DFT (r2SCAN) gives trigonal CsPbTlBr6(11-20) (space group No. 149) (film 7.5 angstroms in thickness) a mean nearest-neighbour (NN) spacing of 2.785 angstrom, a slab thickness between the outermost nuclei of 6.856 angstrom and a smallest interatomic separation of 2.565 angstrom.
DFT (r2SCAN) predicts that a neutral Zn-on-Cd antisite (Zn_Cd) (next to 3 S and 1 Se) in orthorhombic Cd5ZnS4Se2 (space group No. 25) (24-atom cell, chemical potentials of the pure elements) has a defect formation enthalpy ΔHf of -0.2 eV.
rMS-RPBEl gives neutral interstitial W (W_i) in trigonal Ta2NbWC2 (space group No. 156) (24-site supercell) a density of states N(E) averaged over approximately EF ± 0.4 eV of 0.408 states/eV per atom.
MACE-MPA-0 (machine-learned potential) gives a sheet of rhombohedral Ti2SbTe2 (space group No. 166) (1-layer slab) (remark: doubtful: it includes the strain energy of another functional's geometry) a ΔHf of -0.6 eV per atom.
HISS gives the (10-10) facet of hexagonal manganese monogermanide (MnGe) (space group No. 191) (film 7.2 angstroms in thickness) (remark: doubtful) a work function of 4.4 eV.
DFT (r2SCAN) predicts that Sn substituting for Bi (Sn_Bi) in orthorhombic IrBiS (space group No. 29) (1/8 substitution) has an a-axis lattice constant of 6.184 angstrom, a b of 6.157 angstrom, a length of lattice vector c of 6.192 angstrom, a ⟨dNN⟩ (dopant site, 4-fold coordination) of 2.650 angstrom and a change in cell volume per atom of -0.743 %.
DFT (r2SCAN) predicts that Hg substituting for Ga (Hg_Ga) (next to 2 Al and 3 Ga) in tetragonal LaGa6Al (space group No. 123) (1/24 substitution) has a substitutional energy of 0.3 eV.
optB88-vdW gives tetragonal Zr2Rh2In(100) (space group No. 127) (film 7.5 angstroms in thickness) (remark: doubtful: it includes the strain energy of another functional's geometry) a surface energy γ of 1.9 J/m2.
DFT (r2SCAN) gives P substituting for S (P_S) (next to 3 Ba and 3 Pb) in trigonal BaPb2S3 (space group No. 164) (16.7% P doping) (remark: doubtful: the moment doesn't fit the electron count, so bands are partly filled on this k-mesh) a net spin magnetic moment per cell of 0.755 Bohr magnetons and a largest single-site spin moment (m_max) of 0.257 Bohr magnetons.
HISS predicts that a sheet of SnB2O3F2 (space group P31m) (1 layer) (remark: doubtful) has an EA of 6.4 eV.
DFT (r2SCAN) predicts that tetragonal BaRuIrGe2(100) (space group No. 119) (film 8.5 angstroms in thickness) has a surface energy γ of 1.4 J/m2.
DFT (PBEsol) predicts that a neutral W vacancy (V_W) in hexagonal Nb4WC2N3 (space group No. 187) (40-atom cell, chemical potentials of the pure elements) has a defect formation enthalpy ΔHf of 3.3 eV.
HISS predicts that the (11-20) surface of Li2PbF6 (space group P-31m) (5.0 Å film) has a theoretical minimum direct band gap of 5.681 eV.
hybrid DFT (HSE06) predicts that tetragonal Hg3ZnTe4(100) (space group No. 121) (film 6.4 angstroms in thickness) (remark: doubtful: it includes the strain energy of another functional's geometry) has a surface energy γ of 0.4 J/m2.
DFT (r2SCAN) predicts that Fe5Co4Pd (space group P4/m) has a total magnetic moment per atom of 2.3 μ_B/atom.
vdW-DF-cx gives monoclinic In3SbTe6 (space group No. 11) a theoretical HOMO-LUMO gap of 0.000 eV.
DFT (r2SCAN) predicts that a neutral In-on-Mg antisite in MgInBi (space group F-43m) (24-atom cell) has a mean radial displacement of the defect's first coordination shell (positive outward) of 0.057 angstrom and a greatest distance moved by any host atom of 0.059 angstrom.
DFT (PBEsol) gives Y4CBiSb (space group Cmcm) a density of states N(E) averaged over approximately EF ± 0.4 eV of 0.695 states/eV per atom and an energy of mixing ΔE_mix (reference states: Y4CSb2 and Y4CBi2, both in space group I4/mmm) of 2.199 meV/atom.
DFT-LDA predicts that a sheet of rhombohedral tin arsenide (SnAs) (space group No. 160) (2 ML) has a cleaving energy of 0.3 J/m2.
DFT-LDA predicts that a neutral N vacancy (V_N) in hexagonal molybdenum mononitride (MoN) (space group No. 194) (32-atom supercell, N-rich conditions) (remark: doubtful: it includes the strain energy of another functional's geometry) has a defect formation enthalpy ΔHf of 2.4 eV.
OFR2 predicts that A15 Mo3Ge (remark: doubtful: it includes the strain energy of another functional's geometry) has a ΔHf of -0.2 eV per atom. Experimentally, it has a formation enthalpy of -21 kJ/mol.
DFT-LDA gives tetragonal Fe12Ga2SiGe (space group No. 139) a total magnetic moment per atom of 1.4 μ_B/atom.
r2SCAN+SOC gives neutral interstitial B (B_i) in cubic ScHf6N8 (space group No. 225) (60-atom cell, chemical potentials of the pure elements) (remark: doubtful) a defect formation enthalpy ΔHf of 1.1 eV.
DFT (r2SCAN) predicts that Sb substituting for Zn (Sb_Zn) (site 1 of 4) in monoclinic HgZn4S2Te3 (space group No. 8) (1/12 substitution) has an a-axis lattice constant of 14.22 angstrom, a b of 4.146 angstrom, a length of lattice vector c of 10.49 angstrom, a ⟨dNN⟩ (dopant site, 4-fold coordination) of 2.944 angstrom and a change in cell volume per atom of 1.886 %.